We ran PBEsol ΔSCF on HSE06 geometries on an O atom (bonded to 2 Si at 1.62 to 1.63 Å with an angle of 139°; 3.2 Å from the defect's centre; 3.5 Å into the amorphous SiO2 from the interface) at interstitial C (charge -1; spin moment 1 μB; 4.5 Å into the amorphous SiO2 from the interface) in a stack of SiO₂ film on (112̄0)-oriented 4H-SiC (remark: atoms' shifts narrowly missed their lab check; one small model of the interface) and found that its initial-state part of the O 1s shift (relative to the mean line inside the amorphous SiO2 without the defect) is -0.08 eV and its final-state (screening) part of the O 1s shift (relative to the mean line inside the amorphous SiO2 without the defect) is -0.15 eV.
We ran r2SCAN ΔSCF on r2SCAN+rVV10 geometries on a surface O atom (bonded to Cl of the adsorbate; 1.3 Å above the adsorbate-free surface's top heavy atom) beside reacted ClF3 (split into ClFO (with O from the slab, with no bond to the surface) and 2 × F (on Si)) on amorphous SiO₂ after drying, with 1.4 free OH/nm² and exposed, strained Si centers (surface coverage 0.69 nm⁻²) (remark: its lab check passed, but had no case like this; one small patch, and a learned potential made the glass; the surface is metastable, as it has a lower form; other products may be lower) and found that its initial-state part of the O 1s shift (relative to the substrate's own line) is 1.67 eV.
We ran r2SCAN ΔSCF on r2SCAN+rVV10 geometries on an O atom (in Cl3MoO; bonded to Mo) of the adsorbed product of the step O-H* + MoOCl4 → O-MoOCl3* + HCl on OH-terminated m-HfO₂(1̄11) (terminal OH: 2.3 nm⁻², bridging OH: 2.3 nm⁻²) (surface coverage 0.76 nm⁻²) (remark: its lab check passed, but had no case like this; the product may have lower forms) and found that its initial-state part of the O 1s shift (relative to the substrate's own line) is 1.28 eV.
When an O atom (in Cl2MoO2; bonded to Mo, and to Ga of the surface) of reacted MoO2Cl2 (split into ClMoO2 (on Ga and N) and Cl (on Ga)) on clean GaN(101̄0) surface (surface coverage 1.01 nm⁻²) is calculated with r2SCAN ΔSCF on r2SCAN+rVV10 geometries (remark: not checked against measurements; other products may be lower), the initial-state part of the O 1s shift (relative to O bonded to Mo in gaseous MoO2Cl2) is -0.48 eV.
When an O atom (bonded to W) of intact adsorbed WOF4 on hydroxylated α-Al2O3(0001), with 15.3 bridging OH per nm² (coverage 0.73 per nm²) is calculated with r2SCAN ΔSCF on r2SCAN+rVV10 geometries (remark: not checked against measurements), the initial-state part of the O 1s shift (relative to O bonded to W in gaseous WOF4) is -1.58 eV.
We ran r2SCAN ΔSCF on Ag on Ga's site in InGaZnO4 (P2/m) (Ga and Zn ordered in rows, charge 0, atom: O with 1 Ag at 1.99 Å and 3 In at 2.23 to 2.26 Å, 2.0 Å from the defect) (remark: such values missed their lab check) and found that its initial-state part of the O 1s shift (relative to the same site in the perfect crystal) is 0.72 eV.
We ran r2SCAN ΔSCF on r2SCAN+rVV10 geometries on an O atom (bonded to C; one of 4 alike) of intact adsorbed Cr(CO)6 on bare NiAl(110) (coverage 1.08 per nm²) (remark: not checked against measurements; at best metastable, as a reacted form is lower) and found that its initial-state part of the O 1s shift (relative to O bonded to C in gaseous Cr(CO)6, after adding the adsorbate-free surface's work function) is 0.12 eV.
When an O atom (bonded to 2 Si at 1.63 to 1.69 Å with an angle of 117°; 3.3 Å from the defect's centre; 0.5 Å into the Si from the interface) at a Si dangling bond (backed by three Si, a model of the Pb1 centre) (charge 0; spin moment 1 μB; 1.0 Å into the Si from the interface) in a stack of SiO₂/Si(001) under 1.5% biaxial compressive strain is calculated with PBEsol ΔSCF on HSE06 geometries (remark: atoms' shifts narrowly missed their lab check; one small model of the interface; includes this model's interface dipole), the initial-state part of the O 1s shift (relative to the mean line inside the amorphous SiO2 without the defect) is -0.11 eV and the final-state (screening) part of the O 1s shift (relative to the mean line inside the amorphous SiO2 without the defect) is -1.52 eV.
When an O atom (bonded to 2 Si at 1.62 to 1.64 Å with an angle of 123°; 0.4 Å from the defect's centre; 1.4 Å into the amorphous Si4O5N2 from the interface) at an N vacancy (charge 0; spin moment 1 μB; 1.0 Å into the amorphous Si4O5N2 from the interface) in a stack of Si₄O₅N₂ on (001) silicon is calculated with PBEsol ΔSCF on HSE06 geometries (remark: atoms' shifts narrowly missed their lab check; one small model of the interface; atoms move off their sites), the initial-state part of the O 1s shift (relative to the mean line inside the amorphous Si4O5N2 without the defect) is 0.12 eV and the final-state (screening) part of the O 1s shift (relative to the mean line inside the amorphous Si4O5N2 without the defect) is -0.45 eV.
When an O atom (in ClMoO2; bonded to Mo; one of 2 alike) of the adsorbed product of the step Si-H* + MoO2Cl2 → Si-MoO2Cl* + HCl on 4H-SiC(0001) surface with each topmost Si atom capped by one H atom (surface coverage 1.02 nm⁻²) is calculated with r2SCAN ΔSCF on r2SCAN+rVV10 geometries (remark: not checked against measurements; the product may have lower forms), the initial-state part of the O 1s shift (relative to O bonded to Mo in gaseous MoO2Cl2) is -0.42 eV.
When an O atom (in CO; bonded to C) of reacted CO (inserted into a surface Ge-Si bond) on Si₀.₅Ge₀.₅(100)-(2×1) with the dangling bond of every dimer atom saturated by one H (surface coverage 0.82 nm⁻²) is calculated with r2SCAN ΔSCF on r2SCAN+rVV10 geometries (remark: not checked against measurements; one random arrangement of the alloy; other products may be lower), the initial-state part of the O 1s shift (relative to O bonded to C in gaseous CO) is -2.22 eV.
We ran r2SCAN ΔSCF on r2SCAN+rVV10 geometries on an O atom (in ClMoO2; bonded to Mo) of reacted MoO2Cl2 (split into ClMoO2 (on F, O and Zn) and Cl (on Zn)) on fluorinated wurtzite ZnO(10-10), with 11.9 F per nm² (surface coverage 0.75 nm⁻²) (remark: its lab check passed, but had no case like this; the surface is metastable, as it has a lower form; other products may be lower) and found that its initial-state part of the O 1s shift (relative to the substrate's own line) is 0.74 eV.
When an O atom (bonded to C) of intact adsorbed CO2 on clean Si(100)-p(2×2) with buckled dimers (surface coverage 0.85 nm⁻²) is calculated with r2SCAN ΔSCF on r2SCAN+rVV10 geometries (remark: not checked against measurements), the initial-state part of the O 1s shift (relative to O bonded to C in gaseous CO2) is -1.97 eV.
We ran r2SCAN ΔSCF on r2SCAN+rVV10 geometries on an O atom (bonded to Ru, and to N of the surface) of intact adsorbed RuO4 on a-Si₃N₄ with 4.3 NH₂/nm² and 4.3 NH/nm² (surface coverage 0.86 nm⁻²) (remark: not checked against measurements; one small patch, and a learned potential made the glass; the surface is metastable, as it has a lower form; a bond of the surface opens) and found that its initial-state part of the O 1s shift (relative to O bonded to Ru in gaseous RuO4) is -1.61 eV.
When an O atom (bonded to 3 Zr at 2.08 to 2.31 Å; 5.2 Å from the defect's centre; 4.5 Å into the amorphous ZrO2 from the interface) at an O vacancy (charge +1; spin moment 1 μB; 1.7 Å into the amorphous ZrO2 from the interface) in a stack of amorphous ZrO2 on amorphous Al2O3 is calculated with PBEsol ΔSCF on HSE06 geometries (remark: atoms' shifts narrowly missed their lab check; one small model of the interface; includes a wider rearrangement of the stack; the carrier is trapped on other atoms nearby), the initial-state part of the O 1s shift (relative to the mean line inside the amorphous ZrO2 without the defect) is 0.29 eV and the final-state (screening) part of the O 1s shift (relative to the mean line inside the amorphous ZrO2 without the defect) is -0.08 eV.
When an O atom (bonded to Mo) of intact adsorbed MoOCl4 on uncovered (111) face of copper (surface coverage 1.14 nm⁻²) is calculated with r2SCAN ΔSCF on r2SCAN+rVV10 geometries (remark: not checked against measurements; at best metastable, as a reacted form is lower), the initial-state part of the O 1s shift (relative to O bonded to Mo in gaseous MoOCl4, after adding the adsorbate-free surface's work function) is -1.11 eV.